| Compound | Symmetry | Method | Remark | Highest optical phonon frequency at Γ [cm⁻¹] |
|---|---|---|---|---|
| CdPSeS2 | C2/m | DFT (LDA) | without LO-TO splitting | 559 |